First-principles data

| formula | case | method | remark | shortest Si-Co bond distance [Å] | maximum Si–Co bond length [Å] | smallest bond length d(Si–Si) [Å] | d_max(Si–Si) [Å] | interatomic distance of the Si-O bond (substrate to adsorbate) [Å] |
|---|---|---|---|---|---|---|---|---|
| CoSi2(111) (bare, Si-Co-Si termination) | surface Si atom (bonded to 3 Co and 3 Si, and to O of the adsorbate; 0.1 Å below the adsorbate-free surface's top heavy atom) beside intact adsorbed EtCOOH, coverage 0.91 per nm² | r²SCAN+rVV10 | at best metastable, as a reacted form is lower | 2.26 | 2.29 | 2.56 | 2.58 | 1.81 |